- VLaNaO4 (I4mm, No. 107): PET-OMat-S (machine-learned potential) shear modulus (Hill average) 53.89 GPa, Young's modulus (Hill average) 140.9 GPa, elastic constant C11 207.9 GPa, elastic constant C12 45.58 GPa, elastic constant C13 102.5 GPa, elastic constant C33 186.0 GPa
- L12 FeNi3 (Pm-3m, No. 221): LAK (remark: doubtful) mean Fermi velocity 3.982 10⁵ m/s
- ReW3Te8 (P-6m2, No. 187), under 1.5 GPa: rVV10 (remark: doubtful) density of states within about 0.4 eV of the Fermi level 0.285 states/eV per atom
- potassium tantalate (KTaO3) (Pm-3m, No. 221), ε_biax = -3% in the (001) plane, all other strains zero: r²SCAN lowest optical phonon at the zone centre (negative if imaginary) -121.0 cm⁻¹
- CuSe2O5 (C2/c), +0.75% biaxial strain in the (010) plane: rev-vdW-DF2 (remark: not the ground state) magnetic moment 0.1 μB/atom
- AlIn5As6 (P3m1, No. 156): GGA-PBE (remark: doubtful: so small a gap may close between the k-points) calculated band gap 0.1 eV
- GaMo3 (Pm-3n, No. 223), constrained to the V3Ga lattice: GGA-PBEsol calculated band gap 0.0 eV [experiment: unstrained GaMo3 (A15, Pm-3n): band gap 0 eV (a metal, no gap)]
- W3S5Se, isolated sheet: PET-OMAD-S (machine-learned potential) formation energy -0.8 eV/atom
- WZrO5 (P1, No. 1): GGA-PBE formation energy -2.6 eV/atom
- aluminum nitride (AlN): PET-OMat-S (machine-learned potential) shear modulus (Hill average) 123.1 GPa, Young's modulus (Hill average) 303.5 GPa, elastic constant C11 375.5 GPa, elastic constant C12 124.7 GPa, elastic constant C13 85.71 GPa, elastic constant C33 363.3 GPa [experiment: shear modulus 130 GPa, Young's modulus 350 GPa (hexagonal, ceramic, approximate), C11 410 GPa (wurtzite, 300 K), C12 140 GPa, C13 101 GPa (wurtzite), C33 395 GPa (hexagonal, single crystal, 298 K)]
- SnHfSe2Te2, isolated sheet, biaxially strained in plane by +1.5%: r²SCAN density of states within about 0.2 eV of the Fermi level 0.249 states/eV per atom
- MgSnCdO3 (Pmm2, No. 25): GGA-PBE volume 18 Å³/atom